First-principles data

We ran r2SCAN on β-WP2 and found that its shear modulus is 144 GPa and its Young's modulus is 348 GPa.

We ran r2SCAN on hexagonal TiCrIr2B2 (space group P-62m) and found that its shear modulus is 159 GPa and its Young's modulus is 398 GPa.